Computed values

bare θ-TaN(0001), ending in Ta, surface Ta atom (bonded to 3 N, and to O and C of the adsorbate; level with the adsorbate-free surface's top heavy atom; Ta-N 2.22 to 2.27 Å, Ta-adsorbate O 2.09 Å, Ta-adsorbate C 2.36 Å) beside reacted acetic acid (split into C2H3O (on Ta), O (on Ta) and H (on Ta)), coverage 1.12 per nm² by r²SCAN ΔSCF on r²SCAN+rVV10 geometries (remark: its lab check passed, but had no case like this; the surface is metastable, as it has a lower form; its calibration, in a metal, may not carry over; other products may be lower) => core-level Ta 4f7/2 binding energy (from the Fermi level, calibrated to one measured line) 23.30 eV
amorphous InGaZnO_x (In/Ga/Zn molar ratio 5/1/3), Ga atom (bonded to 4 O; to 5 O without the defect; 2.32 Å from the defect) at an O vacancy holding two H (charge +2; as one H on metal and a hydroxyl; the missing O was bonded to 2 In, 1 Ga and 1 Zn; nearest metals In at 2.2 Å, Zn at 2.2 Å, In at 2.3 Å, Ga at 2.3 Å and In at 3.4 Å) by HSE06 on r²SCAN geometries (remark: such values missed their lab check; a learned potential made the glass) => quadrupole coupling C_Q of ⁷¹Ga 33.4 MHz
step in which adsorbed CH3C(CH)(O)O and adsorbed O react to give adsorbed CH3C(C)(O)O and adsorbed OH on Ir(100) by rev-vdW-DF2 (remark: not checked against measurements) => reaction energy (each species adsorbed separately) 0.07 eV
O3≡Si• dangling bond near the SiO2/Si(001) interface, 3.1 Å into the amorphous SiO2 from interface 1, total charge 0, reaction: Si• + NH3 → Si-NH2 + H by r²SCAN+rVV10 (remark: one path at one site in one model; the bonds that change differ from those named; the products have a lower arrangement; not checked against measurements) => reverse barrier 0.21 eV
ZrO2 (polar orthorhombic, No. 29) doped with Ba and Mo on 3.12% and 3.12% of the cation sites respectively, zero pressure, single Zr30BaMoO64 SQS realization, uniform (no nucleation or domain walls) switching through the tetragonal phase by HSE06 on r²SCAN+rVV10 geometries (remark: not checked against measurements) => switching barrier 20.2 meV per formula unit
aqueous-phase H2O2 oxidation of the SiH(SiH3)2-SiH3 cluster model of Si at its Si-Si bond, microsolvated with 1 extra H2O, 1 mol·L⁻¹ etchant, oxidation in several steps by ωB97M-V/SMD//B3LYP-D4 (remark: this method missed its lab check) => Gibbs energy barrier at 25 °C (largest rise from the reactants or any minimum reached first) 138.9 kJ/mol, log10 of the Eyring rate per bond in s⁻¹ (25 °C, 1 mol/L of etchant) -11.5, log10 of the second-order Eyring rate constant per bond in L mol⁻¹ s⁻¹ (25 °C, dilute limit) -11.5
H/Si0.5Ge0.5(100)-(2×1) at a coverage of one H on each dimer atom, etch step (*Ge)2(*SiH)Ge• + SF4(g) → (*Ge)2(*SiH)GeF + SF3(g) (the dangling bond taking F from SF4), simulation cell of 1.22 nm² by HSE06-D3(BJ)//r²SCAN+rVV10 (remark: this method missed its lab check on barriers; its electronic state is in doubt; one random arrangement of the alloy; semilocal DFT tends to lower or remove radicals' barriers) => reverse barrier (from the adsorbed products) 1.13 eV
reduced-density amorphous InGaZnO4 (ρ = 5.53 g cm⁻³), O atom (bonded to 1 Ga and 2 Zn; 3.10 Å from the defect) at an O vacancy holding one H (charge -1; as H on metal; the missing O was bonded to 1 Ga and 2 Zn; nearest metals Zn at 1.2 Å, Zn at 1.8 Å, Ga at 1.9 Å, Zn at 3.3 Å and Ga at 3.8 Å) by r²SCAN (remark: not checked against measurements; a learned potential made the glass; it may ionize in a larger cell; metals trap two of the electrons, and in HSE06 such forms are almost never as stable as charge +1; without the cell's charged background, about 0.2 eV higher per unit of positive charge; with the core hole its sign may differ) => initial-state O 1s binding-energy shift (relative to its element's mean in the defect-free film) 0.28 eV, initial-state O 1s binding-energy shift (relative to the same atom without the defect) -0.08 eV
aqueous cleavage of the Si-O bond of Si(OH)3-OAl(OH)3⁻ (a cluster model of a silicate of Al) by acid hydrolysis with H3O⁺, associative alternative to the lowest reaction path identified, at 1 M etchant with 3 more explicit waters by LC-ωPBE-D3(BJ)/SMD//B3LYP-D4 (remark: this method missed its lab check; the metal has fewer neighbors than in many solids, so may react far more easily than its film; the metal may hold too few waters; forms with a further bridge, which can be much lower, were left out) => Gibbs energy barrier at 25 °C (largest rise from the reactants or any minimum reached first) 81.9 kJ/mol
wurtzite AlN in P63mc, Hf on Al's site next to a vacancy of N, charge -1, spin 1/2, about C1 symmetry, nucleus: Al with 3 N at 1.92 to 1.95 Å, 2.76 Å from the atom with the most spin by r²SCAN on HSE06 geometries => quadrupole coupling eQVzz/h of ²⁷Al -8.51 MHz, net spin on the atom (in its Voronoi cell) 0.048 electrons
hydroxylated wurtzite ZnO(0001), with 5.6 bridging OH per nm², reaction O-H* + SiCl4 → O-SiCl3* + HCl (first ligand exchange), 1.08 nm² cell by r²SCAN+rVV10 (remark: the polar slab has an unscreened field; the saddle covers only part of the step) => H-Cl distance at the transition state (a bond that the reaction forms) 2.17 Å, Si-O distance at the transition state (a bond that the reaction forms) 1.64 Å, O-H distance at the transition state (a bond that the reaction breaks) 0.98 Å, Si-Cl distance at the transition state (a bond that the reaction breaks) 2.77 Å
Si on Hf's site near the interface of monoclinic HfO2(001) on amorphous SiO2, 5.8 Å into the monoclinic HfO2 from interface 1, at a site bonded to 7 O by HSE06 (remark: one site in one model; this method missed its lab check) => effective correlation energy U (charge -1) 0.02 eV
CH2CCH2 on the Si-terminated IrSi(011) surface (axes b < a < c) with a precoverage of 15.3 Si per nm², in-plane cell area 1.57 nm² by RPBE//rev-vdW-DF2 (remark: the same calculation in rev-vdW-DF2 missed its lab check on clean surfaces; the surface itself rearranges; the layer is metastable) => adsorption energy (negative if bound) -1.39 eV, change in adsorption energy from the clean surface (positive if weaker) -0.46 eV
pristine (0001) facet of h-La2O3, reaction La* + SiF4(g) → [1 Si in La's place, with 1 F adsorbed]* + LaF3(g) at a top La atom (originally bonded to 6 O), surface area of 1.20 nm² per cell by r²SCAN+rVV10 (remark: not checked against measurements) => reaction energy of the conversion 0.78 eV
Ti-O bond scission of TiF3-OSi(OH)3 by water in aqueous solution, as a cluster model of Ti silicate, neat H₂O, hydrolytic route, 3 added explicit H₂O by ωB97M-V/C-PCM//B3LYP-D4 (remark: this method missed its lab check; the change with temperature is unreliable; rough, as its top isn't a saddle; the metal has fewer neighbors than in many solids, so may react far more easily than its film; the metal may hold too few waters; ωB97M-V's barriers on metals are below measured ones; forms with a further bridge, which can be much lower, were left out) => log10 of the Eyring rate per bond in s⁻¹ (80 °C, in pure water) 5.0, log10 of the Eyring rate per bond in s⁻¹ (160 °C, in pure water) 6.6
CuCl(110) facet, ligand transfer Cl* + Sn(acac)2 → acac* + SnCl(acac), which hands acac to a top Cu atom (originally bonded to 3 Cl), surface area of 1.60 nm² per cell by HSE06-D3(BJ)//r²SCAN+rVV10 (remark: not checked against measurements; the product has a lower form; the whole slab distorted, so it may not be the real surface) => reaction energy (from the separated reactants to the separated products) 1.16 eV, desorption energy of the gaseous product 1.52 eV
gas-phase dissociation P(NEt2)2(OH) → P(NEt2)2 + OH by r²SCAN-D4//ωB97X-D3(BJ) (remark: not checked against measurements) => bond dissociation energy at 0 K 3.93 eV
clean InP(110) surface, In atom (in C2H6In; bonded to 2 C, and to P and In of the surface) of reacted InMe3 (split into C2H6In (on In and P) and CH3 (on P)), θ = 0.68 nm⁻² by r²SCAN+rVV10 (remark: other products may be lower) => shortest bond length In-C 2.17 Å, longest bond length In-C 2.23 Å, bond length In-P (to the surface) 2.78 Å, bond length In-In (to the surface) 2.87 Å, height above the adsorbate-free surface's top heavy atom 1.6 Å
α-cristobalite SiO2(101) with 4.9 single silanols per nm², band of the bend of OH bonded to Hf (mixed with the torsion of OH bonded to Hf; one mode per cell) at the reacting site after the step O-HfBr3* + H2O → O-HfBr2(OH)* + HBr (earlier: HfBr4 binds at O-H and loses Br as HBr), 1.6 nm² cell by r²SCAN+rVV10 (remark: not checked against measurements; the product may have lower forms; less sure, as it couples to atoms that were held) => infrared intensity (per cell, field normal to the surface) 71 km/mol
a-GaZnO (Ga:Zn = 1:5), O atom (bonded to 1 Ga and 3 Zn; 3.23 Å from the defect) at an O vacancy holding two H (charge 0; as two H on metals; the missing O was bonded to 1 Ga and 3 Zn; nearest metals Ga at 1.8 Å, Zn at 2.0 Å, Zn at 2.7 Å, Zn at 2.8 Å and Zn at 3.1 Å) by HSE06 on r²SCAN geometries (remark: such values missed their lab check; a learned potential made the glass) => quadrupole coupling C_Q of ¹⁷O 3.58 MHz
dissociation of adsorbed (CH3)2NNH2 into adsorbed CH3N(CH2)NH2 and H on I-precovered Mo(110) (5.3 I atoms per nm²), in-plane cell area 1.12 nm² by optB88-vdW//rev-vdW-DF2 (remark: the same calculation in rev-vdW-DF2 missed its lab check on clean surfaces' barriers; the barrier may be too high, as the path starts above the reactants' lowest state) => activation barrier from the adsorbed reactant 0.95 eV, energy of the transition state less that on the clean surface, both relative to the gas 1.16 eV
zinc blende ZnTe, Zn vacancy, net magnetization 0 μB (q = 0), 1 μB (q = -1) by r²SCAN (remark: the spin is unsure; one charge would lose its carrier to a band; such energies were too low in their lab check) => vertical emission energy if radiative (electron capture at charge 0) 0.44 eV, vertical photoionization energy (hole release from charge 0) 1.36 eV
clean GaAs(110) surface, Zr atom (bonded to 4 N, and to As of the surface) of intact adsorbed Zr(NMe2)4, θ = 0.74 nm⁻² by r²SCAN ΔSCF on r²SCAN+rVV10 geometries (remark: not checked against measurements; less sure, as electrons probably drifted into a level that the hole pulls down; less sure for a transition metal in a compound) => core-level Zr 3d5/2 binding-energy shift (relative to Zr bonded to 4 N in gaseous Zr(NMe2)4) 0.70 eV, final-state (screening) part of the Zr 3d5/2 shift (relative to Zr bonded to 4 N in gaseous Zr(NMe2)4) -1.64 eV
o-Hf0.5Zr0.5O2(100)/a-SiO2 heterostructure, Hf atom (bonded to 7 O at 2.03 to 2.49 Å and 1 Cl at 2.52 Å; bonded to the added Cl; 0.7 Å into the orthorhombic Hf0.5Zr0.5O2 from the interface) at an O vacancy with added Cl (charge 0; spin moment 1 μB; 0.6 Å into the orthorhombic Hf0.5Zr0.5O2 from the interface) in a stack by HSE06 (remark: one small model of the interface; the alloy is an ordered stand-in) => intrinsic-atomic-orbital (IAO) charge of Hf (ground state) 1.57 e
chlorinated monoclinic HfO2(-111) surface at a Cl coverage of 9.2 nm⁻², ligand transfer Cl* + SiI(CH3)3 → I* + SiCl(CH3)3, which hands I to a top Hf atom (originally bonded to 4 O and 3 Cl), surface area of 1.31 nm² per cell by RPBE//r²SCAN+rVV10 (remark: not checked against measurements; includes the strain of a crowded layer) => adsorption energy before reaction (negative if bound) 0.25 eV
MoN in Pnma, vacancy-assisted Pd migration, Mo-site substitution plus Mo vacancy, b < c < a cell convention by optB86b-vdW on r²SCAN geometries (remark: not checked against measurements; the perfect host can distort, which makes this less sure; a structure wasn't relaxed in its final electronic state) => solute-vacancy binding energy (positive if they attract) 0.26 eV
individual vanadium adatom on the surface of monolayer 1T-HfS2 by r²SCAN+rVV10 (remark: may depend on the cell and k-mesh) => distance to the nearest S atom (at the easiest hop's saddle) 2.34 Å, height above the clean surface's outermost atom (at the easiest hop's saddle) 1.38 Å, Bader charge (at the easiest hop's saddle) 0.98 e, magnitude of its Hirshfeld spin moment (at the easiest hop's saddle) 3.31 μB
the gas-phase ligand exchange SiH2I2 + SiH(CH3)3 → SiH3I + SiI(CH3)3 by PBE0-D3(BJ)//ωB97X-D3(BJ) (remark: not checked against measurements; part of the path wasn't followed, so the barrier may be higher) => activation enthalpy at 298 K (from separated reactants, singlet path) 119.6 kJ/mol
IrAl (CsCl prototype), Σ3 (111)[1-10] symmetric tilt grain boundary, Ni on Al site, solute concentration at the boundary of 1 atom/0.62 nm² by r²SCAN (remark: not checked against measurements; the fracture surfaces are metastable) => Rice-Wang change in the work of separation per solute atom (negative if embrittling) (solute at its most stable site on either fracture surface) -0.07 eV, change in the work of separation per area (solute at its most stable site on either fracture surface) -0.02 J/m², free-surface segregation energy from a substitutional site in bulk IrAl (negative if bound) (solute at its most stable site on either fracture surface) 0.44 eV
body-centered cubic Nb, Y substitutional by r²SCAN (remark: the same calculation in PBEsol missed its lab check) => isotropic principal value of the elastic dipole (positive if it expands the crystal) 10.8 eV
Ge in Fd-3m, ordered alloy with carbon at a site fraction x = 1/16 on the germanium sublattice, neutral Ge15C supercell, space group F-43m, (111)[11-2] shear, all other stress components relaxed by r²SCAN => true shear stress (at 21% shear strain) 5.82 GPa, true shear stress (at 24.5% shear strain) 5.99 GPa, true shear stress (at 28% shear strain) 6.05 GPa, true shear stress (at 31.5% shear strain) 5.93 GPa, true shear stress (at 35% shear strain) 5.69 GPa
bare Co(0001), W atom (bonded to 5 Cl, and to 4 Co of the surface) of intact adsorbed WCl5, coverage 1.19 per nm² by r²SCAN on r²SCAN+rVV10 geometries (remark: may include a change of magnetic state) => Bader charge of W (with the core hole, counting its charge) 1.11 e, local spin moment of W (with the core hole) 1.18 μB, adsorbate's gain of Bader electrons with the core hole (which overstates the charge transfer) 1.29